scalar-relativistic PBE0 gives an isolated pair of neutral P and Sc atoms (lowest electronic state found, relative to the separate atoms) (remark: not checked against measurements) an E_int at R = 1.6 Å of 3.569 eV, an E_int at R = 1.8 Å of -0.714 eV and an E_int at R = 2 Å of -2.449 eV.
DD-PBE0 on HSE06 geometries predicts that C on N's site in wurtzite AlN [P63mc] (charge +1, spin 1, about C1 symmetry, nucleus: Al with 3 N at 1.84 to 1.87 Å and 1 C at 2.04 Å, 2.04 Å from the atom with the most spin) has an aluminum-27 nuclear quadrupole coupling eQV_zz/h of 10.3 MHz and a Voronoi spin population of the atom of 0.052 electrons.
rev-vdW-DF2 predicts that the dissociation of adsorbed CHCCC into adsorbed CCCC and H on Ru(10-15) has a carbon-hydrogen distance in the activated complex (bond being broken) of 1.56 Å, a transition-state imaginary-mode wavenumber with immobile slab atoms, sign dropped of 819 cm-1, a Q_ads^TS (Bader, net) of -1.47 e and a ΔE_ZPE‡ for the forward reaction of -0.15 eV.
B2GP-PLYP-D3(BJ)//ωB97X-D3(BJ) predicts that the gas-phase dissociative electron attachment e⁻ + TiMeF2 → TiMeF⁻ + F (remark: not checked against measurements; spin-contaminated) has a reaction threshold energy from thermochemistry at 0 K of 5.87 eV.
ωB97M-V//ωB97X-D3(BJ) predicts that the reactant complex of the gas-phase ligand exchange MoHCp(CO)3 + AlH3 → MoH2(CO)3 + AlH2Cp (singlet) (remark: not checked against measurements) has a ΔH_298 with respect to the isolated reactants of -47.9 kJ mol⁻¹.
DLPNO-CCSD(T)/CBS//B3LYP-D4 plus ωB97M-V/SMD solvation with no outer waters gives the aqueous half-reaction [Au(OH)2(H2O)2]⁺ + 2 H⁺ + 2 e⁻ ⇌ [Au(H2O)2]⁺ + 2 H2O (remark: the same calculation in ωB97M-V/SMD missed its lab check; the method's mean absolute error on like measurements is 0.29 V) a standard reduction potential vs. SHE of 1.44 V.
r2SCAN molecular dynamics gives the recoil ejection of O from the surface of initially bare TiN(100), then modified (N replaced by 2 O: 8.4 per nm²) (kick along the outward normal to the O atom, which has 2 O-Ti bonds to the surface and is outermost, 0.71 nm² cell at 0 K) (remark: not checked against measurements) a minimum recoil kinetic energy needed to escape the surface of 10.6 eV and a threshold recoil energy divided by the unrelaxed removal energy of 1.15.
HSE06 on r2SCAN geometries gives an O atom (bonded to 2 In and 1 Ga; to 2 In, 1 Ga and 1 Zn without the defect; 3.18 Å from the defect) at an O vacancy holding two H (charge 0; as two H on metals; the missing O was bonded to 1 In and 3 Zn; nearest metals Zn at 1.9 Å, In at 2.0 Å, Zn at 2.1 Å, Zn at 2.9 Å and Zn at 3.1 Å) in amorphous InGaZnO4 with a low mass density of 4.75 g cm⁻³ (remark: such values missed their lab check; a learned potential made the glass) a ¹⁷O quadrupole coupling C_Q (eQV_zz/h) of 5.15 MHz.
LAK on r2SCAN geometries gives an In atom (bonded to 5 O; to 6 O without the defect; 2.41 Å from the defect) at an O vacancy (charge +2; the missing O was bonded to 4 In; nearest metals In at 2.2 Å, In at 2.4 Å, In at 2.4 Å, In at 2.7 Å and In at 4.0 Å) in amorphous In2O3 (remark: such values missed their lab check, which had only other elements; a learned potential made the glass; the sign means little, as η is near 1) a ¹¹⁵In quadrupolar coupling constant C_Q of -195 MHz.
r2SCAN meta-GGA gives an O atom (bonded to 2 In and 2 Zn at 1.91 to 2.18 Å) in amorphous InZnO_x (In/Zn = 1/1) (sample 2, generated by quenching, no defect introduced) (remark: such values missed their lab check; a learned potential made the glass) a ¹⁷O quadrupole coupling C_Q (eQV_zz/h) of 1.43 MHz and a quadrupolar asymmetry of 0.75.
r2SCAN meta-GGA predicts that Fe grain boundary diffusion along the Σ9 (221)[1-10] symmetric tilt boundary in fcc Cu (remark: this method missed its lab check) has an energy barrier for migration along [1-10] of the pair formed by Fe on a Cu site and a Cu vacancy of 0.52 eV, an energy barrier for migration along [11-4] of the pair formed by Fe on a Cu site and a Cu vacancy of 0.54 eV, an activation energy for migration of the Fe interstitial or interstitialcy along [1-10] of 0.41 eV and an activation energy for migration of the Fe interstitial or interstitialcy along [11-4] of 0.60 eV.
RPBE-D3//r2SCAN+rVV10 gives MeSH adsorbed on Si(100)-(2×1), with one OH and one H on each dimer, and every OH on the same side of the row (molecularly adsorbed at 0.85 per nm²) (remark: not checked against measurements) an adsorbate binding energy Eb (more negative = stronger binding) of -0.47 eV.
r2SCAN+rVV10 gives the reaction Si-N + HF → Si-F + H-N of one molecule with one Si-N bond in amorphous Si4O5N2 (at one 1.62 Å bond picked for a low transition state, with the attacked Si bonded to 3 N and 1 O, and the leaving N to 2 Si at an angle of 142° to the bond) (remark: this method missed its lab check on reaction energies; a learned potential made the glass; the attacked bond doesn't fully break) a net reaction energy E_rxn (reference: molecule in vacuum and empty glass matrix, negative values favorable) of -2.08 eV.
harmonic transition-state theory on optB88-vdW//rev-vdW-DF2 predicts that the reaction Mo((CH3)3CN)2(HN(CH3)2)(N(CH3)2)(NH)* → Mo((CH3)3CN)2(N(CH3)2)(NH)* + HN(CH3)2* on Mo/N-terminated β-Mo2N(001) (remark: the same calculation in rev-vdW-DF2 missed its lab check on barriers; the program warned about an electronic state) has a log10 kb (s⁻¹ per site, unit coverages) at 300 °C of -3.7.
PBEsol on r2SCAN+rVV10 geometries gives the 180° domain wall on the (10-10) plane in wurtzite Al0.583Lu0.417N (inversion domain boundary of zigzag IDB* type, one randomly generated alloy arrangement with 216 sites) (remark: not checked against measurements) a domain wall energy density of 154 mJ/m² and a mean domain-wall motion barrier (rigid planar wall, one step) of 256 mJ/m².
PBE0-D3(BJ)//ωB97X-D3(BJ) predicts that the reaction RuH2(PF3)4(g) → RuH(PF3)4(g) + H(g) (remark: not checked against measurements) has a 0 K bond dissociation energy of 3.06 eV.